Simulation summary

According to DFT-r2SCAN, chalcopyrite magnesium silicon arsenide (#122) has an energy of formation of -0.42 eV/atom.
At the AM05 level, intermetallic ZrVRu2 (#225) shows an energy of formation of -0.31 eV/atom.
At the optB88-vdW level, ordered GeS0.2Se0.2Te0.6 (#8) (remark: doubtful: it includes the strain energy of another functional's geometry) shows an energy of formation of -0.16 eV/atom.
According to OFR2, the barium phosphide BaP (#187) has an energy of formation of -1.09 eV/atom.
According to DFT-HSE06, intermetallic Zr4WCr (#123) has an energy of formation of 0.21 eV/atom.
At the BEEF-vdW level, cubic perovskite cesium magnesium trichloride (#221) shows an energy of formation of -2.10 eV/atom.
At the PET-MAD-S 1.6+D3(BJ) (machine-learned potential) level, Ga2AlSb3 (C222) shows an energy of formation of -0.21 eV/atom.
At the mBEEF level, Mo2AsP (Pmc21) shows an energy of formation of -0.37 eV/atom.
At the BLYP level, intermetallic BaAuCu (#187) shows an energy of formation of -0.59 eV/atom.
At the r²SCAN+SOC level, intermetallic ZnPt5 (#12) (remark: doubtful: it includes the strain energy of another functional's geometry) shows an energy of formation of -0.20 eV/atom.
At the DFT-HSE06 level, SrGeF6 (Fm-3m) shows an energy of formation of -3.22 eV/atom.
According to PET-MAD-S 1.6 (machine-learned potential), ordered InP0.2Sb0.8 (#44) has an energy of formation of -0.24 eV/atom.
At the DFT-PBEsol level, ordered HgS0.8Se0.2 (#160) shows an energy of formation of -0.20 eV/atom.
At the DFT-HSE06 level, Ti4AlSn (C2/m) shows an energy of formation of -0.33 eV/atom.
According to DFT-HSE06, RuSF (#156) (remark: doubtful: it includes the strain energy of another functional's geometry) has an energy of formation of -0.92 eV/atom.
According to vdW-DF-cx, yavapaiite-type BaGeP2O8 (#12) has an energy of formation of -2.45 eV/atom.
At the MS2 level, the copper silver gallium oxide CuAgGa2O4 (#10) (remark: doubtful: it includes the strain energy of another functional's geometry) shows an energy of formation of -1.27 eV/atom.
According to DFT-PBEsol, intermetallic TaZr2 (#139) has an energy of formation of 0.16 eV/atom.
According to PET-OMat-S+D3(BJ) (machine-learned potential), ordered CdS0.375Se0.625 (#160) has an energy of formation of -0.59 eV/atom.
At the DFT-HSE06 level, intermetallic Nb3W5 (#5) (remark: doubtful: it includes the strain energy of another functional's geometry) shows an energy of formation of -0.06 eV/atom.
At the DFT-PBEsol level, Al2S3 (aluminium sulphide) (#109) shows an energy of formation of -1.05 eV/atom. Experiment gives Al2S3 (P61) a formation enthalpy of -724 kJ/mol (single crystal, 298 K).
According to SCAN, Y3CuZn2Al3 (P-62m) has an energy of formation of -0.58 eV/atom.
At the DFT-HSE06 level, Ta2W2Nb (I4mm) shows an energy of formation of -0.07 eV/atom.
At the DFT (LDA) level, KAu2PSe4 (#23) (remark: doubtful: it includes the strain energy of another functional's geometry) shows an energy of formation of -0.24 eV/atom.
According to MACE-MPA-0 (machine-learned potential), Cu2CdGeSeSTe2 (#8) has an energy of formation of -0.28 eV/atom.
At the SCAN level, ScGe2TaO6 (#38) (remark: doubtful: it includes the strain energy of another functional's geometry) shows an energy of formation of -2.48 eV/atom.
According to DFT-r2SCAN, the titanium zirconium molybdenum carbide TiZr3Mo2C3 (#156) has an energy of formation of -0.50 eV/atom.
According to DFT (LDA), intermetallic ZrAuCu (#187) has an energy of formation of -0.40 eV/atom.
At the DFT-HSE06 level, Nb2Co (I4/mcm) shows an energy of formation of 0.04 eV/atom.
According to DFT-r2SCAN, the sodium thorium arsenide Na2ThAs2 (#164) has an energy of formation of -1.06 eV/atom.
At the PET-OMAD-S (machine-learned potential) level, ordered CaMg1.5Cd0.5Sb2 (#8) shows an energy of formation of -0.67 eV/atom.
At the WC level, the strontium hafnium platinum oxide Sr2HfPtO6 (#12) (remark: doubtful: it includes the strain energy of another functional's geometry) shows an energy of formation of -2.56 eV/atom.